HSE06 on r²SCAN geometries gives a Zn atom (neighbours O at 1.93, 1.95, 2.08, 2.20 and 2.39 Å; nearest metal Zn at 2.95 Å; 2.58 Å from the defect) at interstitial H (charge +1; as a hydroxyl; nearest metals Zn at 2.6 Å, Ga at 2.8 Å, In at 2.8 Å, In at 2.8 Å and Ga at 2.9 Å) in amorphous In-Ga-Zn oxide (In:Ga:Zn = 2:1:3) (remark: such values missed their lab check; a learned potential made the glass; includes a lasting rearrangement of the glass; the sign means little, as η is near 1) a ⁶⁷Zn quadrupolar coupling constant C_Q of -21.8 MHz and an asymmetry parameter η of the electric field gradient tensor of 0.91.
r²SCAN+rVV10 on rescaled r²SCAN geometries gives N bound to the Ta vacancy in Ta2AlC in P63/mmc, No. 194 (3 Al and 1 Ta around N, counting Ta vacancy formation relative to pure Ta, N supplied by NH3 with loss of H2) (remark: not checked against measurements; a site further from the vacancy may bind it more) a heat of solution without zero-point correction of 3.46 eV and an impurity solution energy after r2SCAN zero-point correction of 3.05 eV.
r²SCAN+rVV10 predicts that the reaction Zn-O + CH3OH → Zn-OCH3 + H-O of one molecule with one Zn-O bond in a-InGaZnO4 (at one 1.99 Å bond picked for a low product, with the attacked Zn bonded to 5 O, and the leaving O to 1 Ga, 2 Zn and 1 In at angles of 88°, 104° and 137° to the bond) (remark: this method missed its lab check on reaction energies; a learned potential made the glass; other bonds change too; the search is unsure in glasses with a metal; the molecule splits at another bond first; the attacked bond doesn't fully break) has an energy of the product minus that of the free molecule plus the empty glass of 0.08 eV.
rev-vdW-DF2 gives the reaction Rh(acac)(CO)2* → Rh(CO)2* + acac* on Rh(211) precovered with 1.7 acac per nm² (1.78 nm² cell, acac: acetylacetonate) (remark: this method missed its lab check on clean surfaces' barriers; any barrier to entering the layer is left out) an E_TS − E(gas-phase reactant) of -2.58 eV.
r²SCAN predicts that interstitial Ni in amorphous HfAl2O5 (in the -1 charge state, mean over the most stable site of each cell) (remark: this method missed its lab check; a learned potential made the glass) has a shortest interatomic distance from Ni of 1.97 Å.
rev-vdW-DF2 predicts that Mo((CH3)3CN)2Cl2 adsorbed on Mo(110) precovered with 2.3 (CH3)3CN per nm² (cell cross-section 1.75 nm^2) (remark: it may split as it lands) has a longest Mo–Cl bond in the adsorbed species of 2.73 Å.
LAK on r²SCAN geometries gives an O atom (bonded to 2 Ga and 1 Zn; 3.73 Å from the defect) at an O vacancy with one H 2.2 Å away (charge -1; as H on metal; the missing O was bonded to 2 Ga and 1 Zn; the metals nearest to the vacant site are Ga at 1.2 Å, Zn at 1.9 Å, Ga at 2.4 Å, Ga at 2.7 Å and Zn at 3.1 Å) in amorphous gallium zinc oxide with an atomic Ga:Zn ratio of 2:1 (remark: such values missed their lab check; a learned potential made the glass; metals trap two of the electrons) a ¹⁷O quadrupole coupling constant (C_Q) of 4.73 MHz.
r²SCAN molecular dynamics gives the recoil ejection of Hf from the surface of (-111) facet of monoclinic HfO2, bare before replacement of O by 2 Cl at 3.1 nm⁻² (kick along the outward normal to Hf, 5 Hf-O and 1 Hf-Cl bonds to the surface, 2.63 Å below the highest atom, 1.31 nm² cell at 0 K, one trajectory at 22.56 eV recoil) (remark: may be off, as the trajectory didn't conserve energy well) a θ of ejected HfO2 (from the normal, on clearing the surface) of 62 degrees, a lateral kinetic energy of HfO2 as it clears the surface of 1.52 eV, a rovibrational kinetic energy of HfO2 as it clears the surface of 0.64 eV, an E_k(slab) when the HfO2 gets clear of the surface of 4.66 eV and a largest substrate-atom displacement u_max at the instant the emitted HfO2 gets clear of 3.53 Å.
r²SCAN+rVV10 gives 4H-SiC(11-20) with 0.9 HCl nm⁻² adsorbed on the initially clean surface (1.07 nm^2 surface supercell) (remark: this method missed its lab check on level shifts) a HOMO level of the slab's upper half relative to vacuum of -5.69 eV and a LUMO level of the upper half of the slab relative to vacuum of -4.67 eV.
RPBE//rev-vdW-DF2 gives the reaction Ru(PhEt)(chd)* → Ru(PhEt)* + chd* on Ru(10-15) precovered with 5.9 NH per nm² (1.69 nm² cell, PhEt: ethylbenzene, chd: 1,3-cyclohexadiene) (remark: a bond is so stretched that an adsorbate may be little more than its pieces; the layer rearranges into a higher form than its reference, and a lower one may exist; an adsorbate's ring lies on the surface, and has nearly left its metal; it may split as it lands; the search may have missed a lower arrangement of the layer; no saddle, as the path falls straight to the products; the reactant is unbound in this method, so this means little; the top lies below the separated reactants or products) an E_max(proposed path) − E(adsorbed reactant) of -0.20 eV.
r²SCAN predicts that a Zn atom (bonded to 3 O; 3.61 Å from the defect) at an O vacancy with one H 3.6 Å away (charge -1; as H on metal; the missing O was bonded to 3 In and 1 Ga; the metals nearest to the vacant site are Zn at 1.5 Å, Ga at 1.6 Å, In at 2.5 Å, Zn at 2.8 Å and Zn at 3.5 Å) in amorphous multicomponent oxide with In, Ga and Zn cations in a mole ratio of 3:1:2 (remark: not checked against measurements; a learned potential made the glass; it may ionize in a larger cell; metals trap two of the electrons, and in HSE06 such forms are almost never as stable as charge +1; without the cell's charged background, about 0.2 eV higher per unit of positive charge; with the core hole its sign may differ) has an initial-state Zn 1s core-level binding energy shift relative to the Zn average in the defect-free film of 0.54 eV and an initial-state ΔBE(Zn 1s) vs. the same atom without the defect of 0.11 eV.
PBE0-D3(BJ)//ωB97X-D3(BJ) predicts that an intermediate of the gas-phase silylation Pt(CH3)2(cod) + SiH2Cl2 → Pt(SiHCl2)(CH3)(cod) + CH4 (singlet, whose only reacting bonds are the old Pt-C and the new Pt-Si; cod: 1,5-cyclooctadiene) (remark: not checked against measurements) has an enthalpy at 298 K with respect to the infinitely separated reactants of -22.2 kJ/mol.